Ba5SrO2Se4 (C2/m) by hybrid DFT (HSE06) → average distance from the O site to its 6 nearest neighbors 2.948 Å
BaSr5SO3Te2 (Cm) by hybrid DFT (HSE06) → average distance from the O site to its 6 nearest neighbors 2.742 Å
Li2BiSbO4 (P2/m) by DFT (r2SCAN) → average distance from the O site to its 6 nearest neighbors 2.356 Å